Q: What does HSE06 give for the Re_Hf defect in monoclinic HfO2 (total magnetization (μB): 0 for q = -3, 1 for q = -4, metastable minimum for q = -3) (remark: one charge is never the lowest (negative U); a lower electronic state was found; such barriers missed their lab check, and real ones can be far lower)?
A: The classical capture barrier from the configuration-coordinate curves (electron capture at charge -3) is 0.04 eV and the Marcus capture barrier (electron capture at charge -3) is 0.04 eV.

Q: What does HISS give for the Sb_N defect in beta-Si3N4 (N site surrounded by 3 Si atoms averaging 1.74 Å away, m_tot(q = 0) = 0 μB, m_tot(q = -1) = 1 μB) (remark: it has rearranged away from the named sites; one charge is never the lowest (negative U); the carrier changes its orbital on the way; from an extrapolated curve; such barriers missed their lab check, and real ones can be far lower)?
A: The classical capture barrier from the configuration-coordinate curves (electron capture at charge 0) is 0.05 eV.

Task: estimate the HISS result for the S_O–V_O center in low quartz (SiO2) (total magnetization (μB): 1 for q = +1, 0 for q = 0, metastable minimum for q = +1) (remark: one charge is never the lowest (negative U); from an extrapolated curve; such barriers missed their lab check, and real ones can be far lower).
Answer: classical capture barrier from the configuration-coordinate curves (hole capture at charge 0) 0.38 eV

Q: What does HISS give for the Ca_Si defect in 4H-SiC (Si(k) site, total magnetization 2 μ_B (q = 0) and 1 μ_B (q = -1)) (remark: the spin is unsure; from an extrapolated curve; such barriers missed their lab check, and real ones can be far lower)?
A: The classical capture barrier from the configuration-coordinate curves (electron capture at charge 0) is 1.60 eV and the classical capture barrier from the configuration-coordinate curves (hole capture at charge -1) is 0.45 eV.